Simulation summary

With r²SCAN, we obtain for NaTaSiO5 (C2/c, #15) an electron effective mass at 2° from the c axis of 0.53 m_e, an effective electron mass in the b direction of 6.2 m_e and a m_n* at 2° to the bc-plane normal of 10 m_e.

With r²SCAN+rVV10, we obtain for C12H12I2N2Zn (C2/c, #15) a m_n* at 10° to the bc-plane normal of 10 m_e, an electron effective mass at 10° from the c axis of 13 m_e and an effective electron mass in the b direction of 22 m_e.

With r²SCAN, we obtain for Y3Si3O10F (P21/c, #14) an effective electron mass in the b direction of 0.65 m_e, a conduction-band effective mass at 18° from the normal to the (001) plane of 0.68 m_e and an electron effective mass in a direction tilted 18 degrees from the a axis of 0.75 m_e.

Calculations on Cs2Li2TiS4 (P42/mcm, #132) with r²SCAN+rVV10 yield an effective mass of conduction electrons within the a–b plane of 1.4 m_e and an electron effective mass along c of 3.4 m_e.

With r²SCAN+rVV10, we obtain for CsCuUSe3 (Cmcm, #63) an electron effective mass along c of 1.2 m_e and a m_e* along a of 5.7 m_e.

With r²SCAN, we obtain for K2Po(OH)6 (R-3, #148) an effective mass of conduction electrons within the a–b plane of 0.84 m_e and an electron effective mass along c of 0.63 m_e.

Calculations on CICl2F3 (Cmce, #64) with r²SCAN+rVV10 yield an effective electron mass in the b direction of 2.1 m_e, an electron effective mass along c of 9.2 m_e and a m_e* along a of 13 m_e.

With r²SCAN, we obtain for La6MgSn2S14 (P3, #143) an effective mass of conduction electrons within the a–b plane of 6.2 m_e and an electron effective mass along c of 0.95 m_e.

With r²SCAN, we obtain for RbHSO4 (Pc) an effective electron mass in the b direction of 0.50 m_e and a m_e* perpendicular to that axis of 0.54 m_e.

Calculations on Ba2YGaS5 (Cmc21) with r²SCAN+rVV10 yield a m_e* along a of 0.19 m_e, an electron effective mass along c of 0.55 m_e and an effective electron mass in the b direction of 1.3 m_e.

With r²SCAN, we obtain for PdAs2O6 (Pmna, #53) a m_e* along a of 1.2 m_e, an electron effective mass along c of 2.5 m_e and an effective electron mass in the b direction of 8.1 m_e.

Calculations on Na3Er2PuS6 (C2/m, #12) with r²SCAN yield an electron effective mass in a direction tilted 13 degrees from the a axis of 37 m_e and an effective electron mass in the b direction of 49 m_e.

Calculations on SnSe (I4mm) with r²SCAN+rVV10 yield an effective mass of conduction electrons within the a–b plane of 0.11 m_e and an electron effective mass along c of 0.12 m_e.

Calculations on CsPrP4O12 (P21, #4) with r²SCAN yield an electron mass 16° off the [101] direction of 0.57 m_e, an electron mass 4° off the [10−1] direction of 0.58 m_e and an effective electron mass in the b direction of 0.59 m_e.

Calculations on Ba3PrInS6 (R-3c, #167) with r²SCAN+rVV10 yield an effective mass of conduction electrons within the a–b plane of 0.77 m_e and an electron effective mass along c of 0.39 m_e.

With r²SCAN, we obtain for SrRuO3 (C2/m) an electron mass 19° off the [101] direction of 1.6 m_e, an effective electron mass in the b direction of 4.0 m_e and an electron mass 14° off the [10−1] direction of 16 m_e.